Au3Sb in Pnma by DFT (r2SCAN) => plasma frequency 4.35 eV, rms Fermi velocity 6.73 ×10⁵ m/s, resistivity times mean free path 18.9 ×10⁻¹⁶ Ω m², lowest plasma frequency 3.43 eV, highest plasma frequency 4.80 eV, resistivity times mean free path along best axis 16.2 ×10⁻¹⁶ Ω m²
Sc2Ni3Pt3 in Pmmm by DFT (r2SCAN) => resistivity times mean free path along worst axis 22.7 ×10⁻¹⁶ Ω m², spin polarisation of current -4 %